Simulation summary

- monoclinic HfO2 in P21/c, Rh on Hf's site, net spin 0 μB at charge -1 and 1 μB at charge -2: r²SCAN (remark: this method missed its lab check) transition level above valence band (-1/-2) 3.49 eV, transition level below conduction band (-1/-2) 1.10 eV
- H adatom defect in free-standing monolayer WS2 (2H phase): r2SCAN+rVV10 (remark: such values missed their lab check) transition level above valence band (0/-1) 1.88 eV, transition level below conduction band (0/-1) 0.10 eV, transition level relative to the vacuum level (0/-1) -4.08 eV
- B-tantalum pentoxide, O-site Cl (ClO), on the 4e site with 2 Ta neighbours at a mean 1.91 Å: r2SCAN with HSE06 band edges + a polaron self-interaction correction (remark: the host's gap is unsure; this method missed its lab check) transition level above valence band (+1/0) 4.33 eV, transition level below conduction band (+1/0) 0.41 eV
- trigonal tellurium, substitutional P dopant (PTe): DD-RSH-CAM + a hydrogenic model with r2SCAN's band mass (remark: an unsure finite-size correction; spin-orbit coupling matters here, and is left out; this method missed its lab check) transition level above valence band (0/-1) 0.00 eV, transition level below conduction band (0/-1) 0.44 eV
- wurtzite gallium nitride in P6_3mc, Ga-site Sc adjacent to a N monovacancy (ScGa–VN), net spin 1 μB at charge 0 and 2 μB at charge -1: r²SCAN (remark: the spin is unsure; one charge would lose its carrier to a band; this method missed its lab check) transition level above valence band (0/-1) 2.50 eV, transition level below conduction band (0/-1) -0.13 eV
- polar orthorhombic zirconia, Cu interstitial defect (Cu_i): HSE (remark: a lower state may be missing; the carriers may be the host's own; less sure for a partly filled d or f shell; the host's gap may be too narrow; this method missed its lab check) transition level above valence band (+3/+2) 0.48 eV, transition level below conduction band (+3/+2) 5.05 eV, transition level above valence band (+2/+1) 2.16 eV, transition level below conduction band (+2/+1) 3.37 eV, transition level above valence band (+1/-1) 4.54 eV, transition level below conduction band (+1/-1) 0.99 eV
- C in Fd-3m, interstitial Al: HSE (remark: a lower state may be missing; not converged with the cell's size; the host's gap may be too narrow; this method missed its lab check) transition level above valence band (0/-1) 2.40 eV, transition level below conduction band (0/-1) 2.90 eV, transition level above valence band (-1/-2) 4.54 eV, transition level below conduction band (-1/-2) 0.76 eV
- BN in F-43m, As on N's site: DD-RSH-CAM transition level above valence band (+2/+1) 0.51 eV, transition level below conduction band (+2/+1) 6.03 eV, transition level above valence band (+1/0) 1.22 eV, transition level below conduction band (+1/0) 5.33 eV
- diamond cubic silicon, Ru interstitial defect (Ru_i), in its lowest form at each charge: DD-r2SCAN transition level above valence band (0/-1) 1.06 eV, pressure coefficient of the transition level's height above the valence band (0/-1) -18 meV/GPa, pressure coefficient of the transition level's depth below the conduction band (0/-1) 1 meV/GPa [measured: Si (Fd-3m): defect level below the conduction band = 0.22 eV (for Ru, acceptor, interstitial)]
- ferroelectric LiTaO3 in R3c, interstitial Ni: r2SCAN with HSE06 band edges (remark: a lower state may be missing; less sure for a partly filled d or f shell; the host's gap is unsure) transition level above valence band (+2/0) 4.26 eV, transition level below conduction band (+2/0) 1.18 eV
- 3C-silicon carbide in F-43m, C-site Al (AlC): G0W0@r2SCAN + r2SCAN relaxation energies (remark: not converged with the cell's size; not checked against measurements) transition level above valence band (0/-1) 1.98 eV [measured: SiC (3C, F-43m): defect level above the valence band = 200 meV (for Al, acceptor, approximate value, Hall effect)]
- substitutional P on one Se site with an adjacent Se vacancy on the opposite side of free-standing monolayer 2H-WSe2: dielectric-dependent range-separated hybrid r2SCAN (remark: such values missed their lab check) transition level above valence band (+1/0) 0.39 eV, transition level below conduction band (+1/0) 2.19 eV, transition level relative to the vacuum level (+1/0) -5.38 eV, transition level above valence band (0/-1) 1.10 eV, transition level below conduction band (0/-1) 1.48 eV, transition level relative to the vacuum level (0/-1) -4.67 eV
- W on Zr's site in free-standing monolayer 1T-ZrSe2: HSE (remark: such values missed their lab check) transition level above valence band (+2/+1) -0.09 eV, transition level below conduction band (+2/+1) 1.29 eV, transition level relative to the vacuum level (+2/+1) -6.26 eV, transition level above valence band (+1/0) 0.28 eV, transition level below conduction band (+1/0) 0.92 eV, transition level relative to the vacuum level (+1/0) -5.90 eV
- substitutional Sb on the In site in freestanding InSe monolayer: rev-vdW-DF2 (remark: such values missed their lab check) transition level above valence band (+2/+1) -0.14 eV, transition level below conduction band (+2/+1) 1.61 eV, transition level relative to the vacuum level (+2/+1) -6.30 eV
- alpha-gallium oxide in R-3c, Fe interstitial defect (Fe_i): DD-RSH-CAM (remark: a lower state may be missing; less sure for a partly filled d or f shell; the host's gap may be too wide; this method missed its lab check) transition level above valence band (+3/+2) 3.36 eV, transition level below conduction band (+3/+2) 2.55 eV
- zinc-blende AlAs in F-43m, Sn on Al's site: HSE06 + a hydrogenic model with r2SCAN's band mass (remark: this method missed its lab check) transition level above valence band (+1/0) 2.05 eV, transition level below conduction band (+1/0) 0.04 eV